[LDA] RuCu2Al3 [P4/mmm] (remark: doubtful: it includes the strain energy of another functional's geometry): enthalpy of formation = -0.42 eV/atom
[PBEsol] ZnCd7S8 [Cm]: volumetric mass density = 4.783 g cm⁻³, nearest-neighbor distance averaged over all atoms = 2.472 Å, cell parameter a = 27.62 Å, b lattice parameter = 4.075 Å, c lattice constant = 7.075 Å, lattice parameter β (conventional cell) = 104.8 degrees
[r2SCAN-L] Ni₂CoMoSi₅ [I4̄m2, No. 119], neutral Mo-on-Co antisite (MoCo), 45-atom supercell: average DOS within approximately ±0.4 eV of the Fermi level = 0.403 states/eV per atom
[HSE06] MoTa₄Si₃C₈ [P3m1, No. 156], B incorporated on the C sublattice (BC) (site 4 of 8), substitution level 1/24 (remark: doubtful: it includes the strain energy of another functional's geometry): substitutional energy = 0.17 eV